At the r2SCAN+rVV10 level, C11H11CdNO5 (P-1, No. 2) shows a ∂Eg/∂p of -124 meV/GPa, a computed ∂Eg/∂(ln V) of 1.51 eV, a computed direct-gap volume deformation potential aV of 1.36 eV and a B of 12.1 GPa.